formula & symmetry & system & functional & remark & result \\
\hline
a-In–Ga–Zn–O with cation ratio In:Ga:Zn = 4:2:3 & - & In atom (neighbours O at 2.13, 2.17, 2.17, 2.18 and 2.26 Å; H at 2.13 Å; nearest metal In at 2.92 Å; 2.03 Å from the defect) at an O vacancy holding one H (charge 0; as H on metal; the missing O was bonded to 3 In; nearest metals In at 2.0 Å, In at 2.0 Å, In at 2.3 Å, Zn at 2.8 Å and Zn at 3.0 Å) & HSE06 on r²SCAN geometries & not checked against measurements; a learned potential made the glass; it may ionize in a larger cell; this method's Ga and In couplings were 30 to 70% too small in two measured radicals; the isotropic part lacks core polarization; this form is never the stable one in HSE06 & isotropic ¹¹⁵In hyperfine coupling 166 MHz; principal ¹¹⁵In hyperfine value (smallest in size) 152 MHz; principal ¹¹⁵In hyperfine value (middle in size) 155 MHz; principal ¹¹⁵In hyperfine value (largest in size) 191 MHz \\
hydrogen-terminated silicon (100)-(2×1) with one hydrogen atom at each end of every dimer & - & band of the rock of CH3 bonded to C (mixed with the skeletal bend at C bonded to two C and O; 8 modes per cell) at the reacting site after the step Si-H* + Ir(acac)3 → Si-Ir(acac)2* + Hacac, 1.2 nm² cell & DFT-PBEsol & not checked against measurements; the product may have lower forms & infrared intensity (per cell, field normal to the surface) 10 km/mol \\
AlAs & - & vacancy–H complex (V_Al–H_i), charge -2, atom: As with 3 Al at 2.40 to 2.41 Å, 2.3 Å from the defect & DFT (r2SCAN) & - & Bader charge of As (ground state) -1.81 e; change in the Bader charge of As (from the perfect crystal) 0.18 e \\
wurtzite GaN & P63mc & B on Ga's site next to Mn on Ga's site, charge +2, Cs symmetry & RPBE at r²SCAN's lattice & - & mean distance from B to 3 N neighbours (for the defect's B) 1.530 Å \\
the aqueous cleavage of the Cd-S bond of Cd(OH)(H2O)2-SH (a cluster model of CdS) by H3PO4 & - & 3 further explicit waters, etchant at 1 mol/L, an alternative to the lowest path found, a path on which the metal first binds the new group & r²SCAN-D4/SMD//B3LYP-D4 & this method missed its lab check; the metal has fewer neighbors than in many solids, so may react far more easily than its film; the metal may hold too few waters; ωB97M-V's barriers on metals are below measured ones & Gibbs energy barrier at 25 °C (largest rise from the reactants or any minimum reached first) 56.2 kJ/mol \\
bare (111) surface of cubic bixbyite Y2O3 & - & Cl atom (bonded to 3 Y of the surface) of reacted HfCl4 (split into Cl3Hf (on O and Y) and Cl (on Y)), coverage 0.52 per nm² & PBEsol ΔSCF on r²SCAN+rVV10 geometries & not checked against measurements; other products may be lower & core-level Cl 2p3/2 binding-energy shift (relative to Cl bonded to Hf in gaseous HfCl4) -2.98 eV \\
uncovered W(110) substrate & - & one impact of a neutral 25 eV Xe atom, incident along the normal, on a line that passes 0.87 Å from W at the top and 0.84 Å from W 2.1 Å below the top, slab at 0 K, depths below the host's highest atom, negative above it & r²SCAN molecular dynamics & one trajectory, not a mean & depth of the projectile (at 60.8 fs) -1.37 Å; depth of the projectile (at 89 fs) -1.39 Å; depth of the projectile (at 137.9 fs) -2.43 Å; depth of the projectile (at 161.4 fs) -3.01 Å; depth of the projectile (at 184.9 fs) -3.59 Å; depth of the projectile (at 231.8 fs) -4.76 Å \\
underdense amorphous InGaZnO4 of density 4.75 g/cm³ & - & In atom (bonded to 5 O; 2.79 Å from the defect) at two interstitial H from a split H2 (charge 0; as one H on metal and a hydroxyl; the metals nearest to either H are In at 1.7 Å, Zn at 2.4 Å, Zn at 2.4 Å, In at 2.8 Å and Zn at 3.4 Å) & LAK on r²SCAN geometries & such values missed their lab check, which had only other elements; a learned potential made the glass; the structure isn't a minimum in HSE06 & quadrupole coupling C_Q of ¹¹⁵In -237 MHz \\
Sb_Ta in a-Ta50C25N25 & - & mean over sites & DFT (r2SCAN) & not checked against measurements; a learned potential made the glass; only 1 site gave a value; sites were chosen for an easy hop of the host's atom & barrier to hop into a neighbouring Ta vacancy 0.65 eV \\
clean TiN(100) & - & C atom (in C2H6Ga; bonded to 3 H and Ga; one of 2 alike) of the adsorbed product of the step GaMe3 → GaMe2* + Me*, coverage 0.86 per nm² & r²SCAN+rVV10 & the program warned about the relaxation's electronic state; the product may have lower forms & shortest bond length C-H 1.09 Å; longest bond length C-H 1.10 Å; bond length C-Ga 2.03 Å; height above the adsorbate-free surface's top heavy atom 2.7 Å \\
4H-SiC & - & vacancy–H complex (V_Si–H_i), on the hexagonal site of Si, net spin 1 μB at charge 0 and 2 μB at charge -1 & HISS & may be a broken-symmetry spin state; the spin is unsure & mass-weighted displacement ΔQ between the charge states (0/-1) 0.87 amu^½ Å; largest displacement of an atom between the charge states (0/-1) 0.12 Å \\
gallium zinc oxide (amorphous, 1 Ga per 5 Zn) & - & Zn atom (bonded to 5 O; 3.12 Å from the defect) at an O vacancy (charge 0; the missing O was bonded to 4 Zn; nearest metals Zn at 1.6 Å, Zn at 1.7 Å, Zn at 1.9 Å, Zn at 2.4 Å and Zn at 3.1 Å) & DFT (r2SCAN) & such values missed their lab check; a learned potential made the glass & quadrupole coupling C_Q of ⁶⁷Zn -14.8 MHz; field-gradient asymmetry η 0.17 \\
indium zinc oxide (amorphous, 1 In per 1 Zn) & - & O atom (bonded to 1 In and 2 Zn at 1.87 to 2.11 Å), defect-free, quenched sample 5 & DFT (r2SCAN) & such values missed their lab check; a learned potential made the glass & quadrupole coupling C_Q of ¹⁷O 5.14 MHz; field-gradient asymmetry η 0.56 \\
reaction Ru(Me-amd)2(CO)2* → Ru(Me-amd)(CO)2* + Me-amd* on Al-terminated RuAl(100) precovered with 13.6 H per nm² & - & 1.61 nm² cell, Me-amd: N,N'-dimethylacetamidinate & harmonic transition-state theory on rev-vdW-DF2 & this method missed its lab check on clean surfaces' barriers; the barrier may be far too high, as the path may not begin at the reactant's lowest pose; any barrier to entering the layer is left out; DFT didn't follow the whole path; may be too fast, as any rise to the separated fragments isn't counted & log10 of the reaction probability per collision from the gas (300 °C, if the layer doesn't block it) 0.0 \\
Cr adatom on Pt(100) & - & - & transition-state theory on PBEsol with r²SCAN+rVV10's prefactor & the same calculation in r2SCAN+rVV10 missed its lab check on barriers; the prefactor is assumed, and may be tenfold off & rate per path of exchange with a surface atom (25 °C) 71000 s⁻¹; rate per path of exchange with a surface atom (100 °C) 2.6e+06 s⁻¹; rate per path of exchange with a surface atom (250 °C) 1.5e+08 s⁻¹; rate per path of exchange with a surface atom (400 °C) 1.5e+09 s⁻¹ \\
SiO2 on the basal planes of 4H-SiC & - & C atom (bonded to 2 H at 1.08 to 1.09 Å and 2 Si at 1.95 to 1.98 Å; bonded to the added H; 0.7 Å into the amorphous SiO2 from the interface at the Si face (0001) of 4H-SiC) at interstitial H (charge 0; spin moment 1 μB; 1.2 Å into the amorphous SiO2 from the interface at the Si face (0001) of 4H-SiC) in a stack & PBEsol ΔSCF on HSE06 geometries & atoms' shifts narrowly missed their lab check; one small model of the interface; includes this model's interface dipole & initial-state part of the C 1s shift (relative to the mean line inside the 4H-SiC without the defect) -0.17 eV; final-state (screening) part of the C 1s shift (relative to the mean line inside the 4H-SiC without the defect) 0.32 eV \\
rhombohedral LaAlO3 & - & Ti substituting for Al (Ti_Al), net spin 0 μB at charge +1 and 1 μB at charge 0 & HISS & such values missed their lab check & relaxation energy (charge +1, from the geometry of charge 0) 1.14 eV; Huang Rhys factor (charge +1, from the geometry of charge 0) 22; effective phonon energy (charge +1, along the +1/0 configuration coordinate) 46 meV; relaxation energy (charge 0, from the geometry of charge +1) 1.14 eV; Huang Rhys factor (charge 0, from the geometry of charge +1) 22; effective phonon energy (charge 0, along the +1/0 configuration coordinate) 45 meV \\
In vacancy near the pseudomorphic In0.5Ga0.5As/InP(001) interface & - & 6.7 Å into the InP from interface 1, at a site bonded to 4 P, Fermi level at the VBM of In0.5Ga0.5As, against tetragonal In & hybrid DFT (HSE06) & one site in one model; the defect moves or rebonds away from this site; a hybrid's energy for a metal is a doubtful reference; not checked against measurements & formation energy (charge +3) 3.32 eV; formation energy (charge +2) 3.54 eV; formation energy (charge +1) 3.05 eV; formation energy (charge 0) 3.89 eV \\
AlN & - & B–N complex (B_Al–N_i), charge +1, spin 1, about Cs symmetry, nucleus: Al with 4 N at 1.84 to 2.02 Å, 2.02 Å from the atom with the most spin & PBEsol on HSE06 geometries & the ground state is unsure & quadrupole coupling eQVzz/h of ²⁷Al 18.3 MHz; net spin on the atom (in its Voronoi cell) 0.028 electrons \\
reaction [CH3][N]1[SiH2]2[N]([CH3])[C]12[CH3]* → cyclo[C(CH3)N(CH3)SiH2N(CH3)]* on Ni/Si-terminated NiSi(010) (axes b < a < c) & - & - & RPBE//rev-vdW-DF2 & a bond is so stretched that an adsorbate may be little more than its pieces; further bonds break past the saddle & activation barrier from the adsorbed reactant 0.40 eV \\
amorphous In-Ga oxide (In:Ga = 1:5) & - & O atom (bonded to 1 In and 2 Ga; 3.63 Å from the defect) (the lower in coupling of 2 such) at an O vacancy (charge 0; the missing O was bonded to 3 Ga; nearest metals Ga at 1.4 Å, Ga at 1.6 Å, Ga at 2.8 Å, Ga at 3.2 Å and Ga at 3.4 Å) & HSE06 on r²SCAN geometries & such values missed their lab check; a learned potential made the glass & quadrupole coupling C_Q of ¹⁷O -3.62 MHz \\
amorphous In-Zn oxide (In:Zn = 5:1) & - & O atom (bonded to 3 In and 1 Zn; 3.36 Å from the defect) at an O vacancy (charge +2; the missing O was bonded to 3 In; nearest metals In at 1.9 Å, In at 2.0 Å, In at 2.2 Å, In at 3.7 Å and In at 3.9 Å) & HSE06 on r²SCAN geometries & such values missed their lab check; a learned potential made the glass & quadrupole coupling C_Q of ¹⁷O -2.66 MHz \\
RhH(CO)4 + NH2 → Rh(CO)4 + NH3 (abstraction, gas phase) & - & - & ωB97M-V//ωB97X-D3(BJ) & this method missed its lab check on activation energies & activation enthalpy at 298 K (from separated reactants, doublet path) -2.1 kJ/mol \\
hydroxylated m-HfO2(-111) surface (OH coverage: 2.3 nm⁻² terminal, 2.3 nm⁻² bridging) & - & band of the bend of OH bonded to Hf (one mode per cell) at the reacting site before the step O-H* + AlEt3 → O-AlEt2* + C2H6, 1.3 nm² cell & DFT-PBEsol & not checked against measurements & infrared intensity (per cell, field normal to the surface) 18 km/mol \\